Calculated properties

We ran PBEsol ΔSCF on r2SCAN+rVV10 geometries on a surface Al atom (bonded to 5 O; 1.5 Å below the adsorbate-free surface's top heavy atom) beside reacted BCl3 (split into BCl2 (on Al and O) and Cl (on Al)) on bare α-Al2O3(0001) (coverage 0.73 per nm²) (remark: its lab check passed, but had no case like this; its calibration, in a metal, may not carry over; other products may be lower) and found that its E_B(Al 2p3/2) (adsorbate-free surface E_vac = 0, calibrated to one experimental line) is 78.78 eV. When a surface Al atom (bonded to 6 Ni and 3 Al, and to O of the adsorbate; level with the adsorbate-free surface's top heavy atom; one of 2 alike) beside reacted acetic acid (split into C2H3O (on Al and Ni) and OH (on Al and Ni)) on clean NiAl(110) (coverage 1.08 × 10¹⁴ cm⁻²) is calculated with r2SCAN ΔSCF on r2SCAN+rVV10 geometries (remark: its lab check passed, but had no case like this; its calibration, in a metal, may not carry over; other products may be lower), the Al 2p3/2 binding energy (referenced to the Fermi level, calibrated to one measured line) is 72.85 eV. When an Al atom (in C2H5Al; bonded to 2 C, and to 2 O of the surface) of the adsorbed product of the step O-AlMe2* + H → O-AlMe(CH2)* + H2 (earlier: AlMe3 monomer binds at O-H and loses Me as CH4) on α-cristobalite SiO₂(101) with 4.9 Q³ silanols/nm² (coverage 0.61 × 10¹⁴ cm⁻²) is calculated with PBEsol ΔSCF on r2SCAN+rVV10 geometries (remark: its lab check passed, but had no case like this; its calibration, in a metal, may not carry over; the product may have lower forms), the E_B(Al 2p3/2) (adsorbate-free surface E_vac = 0, calibrated to one experimental line) is 79.13 eV. We ran HSE06 ΔSCF on r2SCAN+rVV10 geometries on an Al atom (bonded to 3 Cl, and to N of the surface) of intact adsorbed AlCl3 on β-Si₃N₄ (0001) with surface densities of 6.0 nm⁻² for NH₂ and 6.0 nm⁻² for NH (coverage 0.67 × 10¹⁴ cm⁻²) (remark: its lab check passed, but had no case like this; its calibration, in a metal, may not carry over) and found that its E_B(Al 2p3/2) (adsorbate-free surface E_vac = 0, calibrated to one experimental line) is 78.87 eV. We ran r2SCAN ΔSCF on r2SCAN+rVV10 geometries on an Al atom (in C4H10AlO; bonded to O and C, and to Ni and Si of the surface) of reacted AlMe2(OiPr) (split into C4H10AlO (on Ni and Si) and CH3 (on Si)) on bare NiSi(010), in the setting Pnma, whose b is the shortest axis (coverage 0.44 per nm²) (remark: its lab check passed, but had no case like this; the thin slab distorts; the surface is metastable, as it has a lower form; its calibration, in a metal, may not carry over; other products may be lower) and found that its Al 2p3/2 binding energy (referenced to the Fermi level, calibrated to one measured line) is 72.86 eV. When a surface Al atom (bonded to 3 N, and to O of the adsorbate; 0.1 Å above the adsorbate-free surface's top heavy atom) beside reacted H2O (split into OH (on Al) and H (on N)) on clean AlN(101̄0) (coverage 1.08 × 10¹⁴ cm⁻²) is calculated with PBEsol ΔSCF on r2SCAN+rVV10 geometries (remark: its lab check passed, but had no case like this; its calibration, in a metal, may not carry over; other products may be lower), the E_B(Al 2p3/2) (adsorbate-free surface E_vac = 0, calibrated to one experimental line) is 77.76 eV. We ran HSE06 ΔSCF on r2SCAN+rVV10 geometries on an Al atom (in C2H6Al; bonded to 2 C, and to Si of the surface) of the adsorbed product of the step Si-H* + AlMe3 → Si-AlMe2* + CH4 on hydrogen-passivated Si(100)-2×1 surface with a single H on every dimer atom (coverage 0.85 × 10¹⁴ cm⁻²) (remark: its lab check passed, but had no case like this; its calibration, in a metal, may not carry over; the product may have lower forms) and found that its E_B(Al 2p3/2) (adsorbate-free surface E_vac = 0, calibrated to one experimental line) is 78.06 eV. We ran PBEsol ΔSCF on r2SCAN+rVV10 geometries on a surface Al atom (bonded to 6 Ru and 2 Al, and to Cl and Mo of the adsorbate; level with the adsorbate-free surface's top heavy atom) beside reacted MoCl5 (split into Cl4Mo (on Al and Ru) and Cl (on Al and Ru)) on bare RuAl(110) (coverage 1.00 per nm²) (remark: its lab check passed, but had no case like this; its calibration, in a metal, may not carry over; other products may be lower) and found that its Al 2p3/2 binding energy (referenced to the Fermi level, calibrated to one measured line) is 72.29 eV. When a surface Al atom (bonded to 5 Al, and to Cl and Mo of the adsorbate; 1.4 Å above the adsorbate-free surface's top heavy atom; one of 3 alike) beside the adsorbed product of the step MoCl4* → MoCl3* + Cl* (earlier: MoCl5 dissociates at its bond to Cl) on pristine aluminum (111) substrate (coverage 0.91 × 10¹⁴ cm⁻²) is calculated with PBEsol ΔSCF on r2SCAN+rVV10 geometries (remark: its lab check passed, but had no case like this; the product may have lower forms), the Al 2p3/2 binding energy (referenced to the Fermi level, calibrated to one measured line) is 73.07 eV and the Al 2p3/2 binding energy shift relative to the substrate peak is 0.43 eV.